First-principles data

Calculations on Hf2ZrS5Se in Cm, monoclinic with rVV10 yield a reciprocal of the direction-averaged inverse hole effective mass of 0.702 m₀.